Simulation summary

Crystal & Symmetry & System & Method & Result \\
\hline
Cd1 Hg4 Se5 & #82 & - & DFT (LDA) & stiffness matrix element C44 22.70 GPa; Poisson's ratio (Voigt–Reuss–Hill average) 0.402; v_L (polycrystal) 3.353 km s⁻¹; isotropic aggregate V_S 1.358 km s⁻¹; elastic-constant Debye temperature T_D 151.7 K \\
Bi2 Ca2 Se1 Sr2 & #139 & under an applied pressure of 4 GPa & DFT-r2SCAN & median photon energy hν for optical transitions 3.310 eV \\
Kr & Fm-3m & - & rVV10 & cell volume per atom 42.1 Å^3/atom \\
Pt1 S3 Se3 Sn2 & #156 & under an applied pressure of 1.5 GPa & HSE06+D3 & a 3.673 Å; lattice constant c 16.90 Å; density 6.439 g/cm³; average nearest-neighbor distance ⟨d_NN⟩ 2.540 Å; shortest center-to-vertex distance in the Pt coordination polyhedron 2.413 Å; longest Pt–neighbour distance in the first coordination sphere 2.474 Å \\